Computed values

Within HSE06-D3(BJ)//r2SCAN+rVV10, the etch step (*O)3Si(OH) + H2O(g) → (*O)2Si(OH)2 + *OH (H2O breaking the Si-O back bond, with a neighbouring group of the surface as the proton's relay) on amorphous SiO2 with 4.1 OH per nm² (at the Si that starts bonded to O at 1.59, O at 1.62, O at 1.64 and O at 1.65 Å, whose 1.65 Å bond breaks, 1.45 nm² cell) (remark: one patch of a glass that a learned potential made; one site of one small amorphous model; the surface is metastable, as it has a lower form) is found to have a computed gap of the thin slab with its surface states (before the step) of 7.32 eV, a highest occupied level of the slab (before the step, relative to vacuum) of -9.09 eV, a lowest unoccupied level of the slab (before the step, relative to vacuum) of -1.78 eV, a computed gap of the thin slab with its surface states (at the transition state) of 7.10 eV and a computed gap of the thin slab with its surface states (with the products adsorbed) of 7.27 eV. The etch step (*Si)2(*SiF)CF + HF(g) → (*Si)2CHF + *SiF2 (HF breaking the C-Si dimer bond; C in place of the reacting Si atom) on (2×1)-reconstructed Si(100) surface with each dimer atom capped by a single F (1.18 nm² surface cell) was studied in HSE06-D3(BJ)//r2SCAN+rVV10 (remark: its k-points omit Γ, so the gap may be too wide), where its computed gap of the thin slab with its surface states (before the step) equals 1.84 eV, its highest occupied level of the slab (before the step, relative to vacuum) equals -7.14 eV, its lowest unoccupied level of the slab (before the step, relative to vacuum) equals -5.30 eV, its computed gap of the thin slab with its surface states (after the step, with any gaseous product gone) equals 1.93 eV, its highest occupied level of the slab (after the step, with any gaseous product gone, relative to vacuum) equals -7.03 eV and its lowest unoccupied level of the slab (after the step, with any gaseous product gone, relative to vacuum) equals -5.10 eV. The etch step (*N)2(*NH)SiCl + H2O(g) → (*N)2SiCl(OH)···*NH2 (H2O adding across the Si-N back bond (to *NH)) on β-Si3N4(0001) with NH2 and NH coverages of 6.0 and 6.0 nm⁻² (1.50 nm² surface cell) was studied in HSE06-D3(BJ)//r2SCAN+rVV10, where its computed gap of the thin slab with its surface states (before the step) equals 4.36 eV, its highest occupied level of the slab (before the step, relative to vacuum) equals -5.13 eV, its lowest unoccupied level of the slab (before the step, relative to vacuum) equals -0.77 eV and its computed gap of the thin slab with its surface states (at the transition state) equals 4.56 eV.